Ti(Hf) substitutional point defect at the 180° domain wall with (010) wall plane in FE orthorhombic Pca2_1 Hf₀.₅Zr₀.₅O₂, wall preserving the tetragonal pattern and polar-layer registry, alternating cation layers stacked along c, defect of charge 0 at (0, 0, 0) in the nonpolar parent cell, one per 53 Å² of wall, oxygen shifting only within its metal tetrahedron as the wall advances
functional: HSE06 on r2SCAN+rVV10 geometries
remark: not checked against measurements
energy barrier for the domain wall to step through the defect in the easier direction: 0.065 eV
energy barrier for the domain wall to step through the defect in the harder direction: 0.223 eV
ΔE_barrier for the DW to pass the defect, overall, easier direction: 0.436 eV
overall DW propagation barrier across the defect site (harder direction): 0.438 eV
domain-wall motion barrier without the defect, for the same wall area: 0.145 eV

Zr(Hf) substitutional point defect at the 180° domain wall with (110) wall plane in FE orthorhombic Pca2_1 HfO₂, reversed tetragonal distortion with in-register polar layers, q = 0, site (0, 0, 0) of the nonpolar parent cell, 73 Å² of wall per defect, wall motion via oxygen crossing the cation plane
functional: HSE06 on r2SCAN+rVV10 geometries
remark: not checked against measurements; depends on the cell's width
energy barrier for the domain wall to step through the defect in the easier direction: 0.290 eV
energy barrier for the domain wall to step through the defect in the harder direction: 0.295 eV
ΔE_barrier for the DW to pass the defect, overall, easier direction: 0.310 eV
overall DW propagation barrier across the defect site (harder direction): 0.312 eV
domain-wall motion barrier without the defect, for the same wall area: 0.308 eV